Simulation summary

Within DFT-PBEsol, O atoms dispersed at random in the lattice interstices of Ni3Al (space group Pm-3m) (12.0 defects per 100 lattice sites, initialized ferromagnetically) is found to have a typical nearest-neighbour O–O separation of 2.52 Å, a typical separation of O from its nearest Al neighbour of 1.91 Å, a typical separation of O from its nearest Ni neighbour of 1.91 Å, a typical nearest-neighbour Al–Al separation of 3.45 Å, a typical separation of Al from its nearest Ni neighbour of 2.40 Å and a typical nearest-neighbour Ni–Ni separation of 2.44 Å.

Randomly placed interstitial O atoms in CoSi (space group P213) (12.0 per 100 lattice sites, begun with parallel moments) was studied in DFT-PBEsol (remark: a cell changed shape, which a film might not allow; not fully relaxed), where its typical nearest-neighbour O–O separation equals 2.80 Å, its typical separation of O from its nearest Co neighbour equals 1.91 Å, its typical separation of O from its nearest Si neighbour equals 1.74 Å, its typical nearest-neighbour Co–Co separation equals 2.60 Å, its typical separation of Co from its nearest Si neighbour equals 2.25 Å and its typical nearest-neighbour Si–Si separation equals 2.61 Å.